Within HSE06 on r2SCAN geometries, an O atom (bonded to 1 In and 2 Ga; 3.69 Å from the defect) at interstitial H (charge -1; as a hydroxyl; nearest metals Ga at 2.6 Å, In at 2.7 Å, In at 2.9 Å, In at 2.9 Å and Ga at 2.9 Å) in amorphous indium-gallium oxide (1:1 In:Ga) (remark: such values missed their lab check; a learned potential made the glass; metals trap two of the electrons, and in HSE06 such forms are almost never as stable as charge +1) is found to have a ¹⁷O quadrupole coupling C_Q (eQV_zz/h) of 6.62 MHz. Within rev-vdW-DF2, the decomposition of chemisorbed or physisorbed CH3CH(CH3)O to surface-bound CH3CH(CH2)O and H on Si/Ti-terminated Ti5Si3(0001) (remark: this method missed its lab check; the program warned about an electronic state; further bonds break past the saddle) is found to have an intrinsic activation energy of the surface step, from the adsorbed reactant of 1.00 eV. An Al atom (bonded to 4 O at 1.75 to 1.91 Å; 3.1 Å from the defect's centre; 1.8 Å into the amorphous Al2O3 from the interface) at an O vacancy with added 2 H (charge +4; 2.0 Å into the amorphous Al2O3 from the interface) in a stack of a-Al2O3 on a-SiO2 was studied in r2SCAN ΔSCF on HSE06 geometries (remark: atoms' shifts narrowly missed their lab check; one small model of the interface; includes a wider rearrangement of the stack; an unsure alignment; atoms move off their sites; the passivant doesn't stay bonded at the defect; the frozen core made Al's shifts 12% off in test molecules), where its Al 2p core-level shift relative to the same atom in the defect-free structure equals 3.59 eV. The ligand transfer F* + SiCl(CH3)3 → Cl* + SiF(CH3)3, which hands Cl to a top Si atom (originally bonded to 3 O and 1 F) on amorphous SiO2 film surface carrying 4.1 fluorine atoms per nm² (surface unit cell of 1.45 nm²) was studied in ωB97M-V//r2SCAN+rVV10 (remark: r2SCAN+rVV10 missed its lab check on barriers; one patch of a glass that a learned potential made; the surface is metastable, as it has a lower form), where its forward activation barrier starting from the adsorbed reactant equals 1.76 eV, its saddle-point energy relative to the separated reactants equals 1.32 eV, its activation energy of the reverse reaction, measured from the adsorbed products equals 1.43 eV and its highest overall barrier between any state and a later state, with the desorption step counted equals 1.76 eV. Within binary-encounter-Bethe (BEB) theory on G0W0 levels//ωB97X-D3(BJ), gaseous SeCl(SMe) (name: chloro(methanethiolato)selenium) (remark: not checked against measurements) is found to have a total EI cross section (10 eV) of 0.213 Å², a total EI cross section (12 eV) of 1.09 Å², a total EI cross section (15 eV) of 3.13 Å², a total EI cross section (20 eV) of 6.73 Å², a total EI cross section (30 eV) of 11.4 Å² and a total EI cross section (50 eV) of 14.6 Å². Within r2SCAN+rVV10, the band of the rock of CH3 bonded to three Ru (6 modes per cell) at the reacting site after the step AlMe2* → AlMe* + Me* (earlier: AlMe3 monomer dissociates at its bond to Me) on pristine Ru(0001) (1.0 nm² supercell) (remark: not checked against measurements; one Me had left the Al atom beforehand, which the equation doesn't show; the product may have lower forms) is found to have an infrared intensity per cell for polarization perpendicular to the surface of 0.0 km/mol. Within r2SCAN+rVV10 on rev-vdW-DF2 geometries, an ordered monolayer of the phosphonic acid C6H7O3P (R-PO(OH)2 → RPO3H* + H*, R = phenyl, H* on a surface anion) on bare La2O3(0001) in its hexagonal polymorph (surface density 4.99 molecules per nm², 2 in each cell) (remark: this kind of calculation missed its lab check; such changes were mostly too negative; protons moved, so the layer isn't quite the equation's product; includes a rearrangement of the surface) is found to have a surface-dipole contribution to the work function change on coating (vacuum-level step, no band bending) of -0.30 eV. gaseous YCl3(CO) (name: carbonyltrichloroyttrium) was studied in binary-encounter-Bethe (BEB) theory on G0W0 levels//ωB97X-D3(BJ) (remark: not checked against measurements), where its maximum total electron ionization cross section σ_max equals 17.3 Å² and its electron kinetic energy at the ionisation cross-section peak (E_peak) equals 71 eV.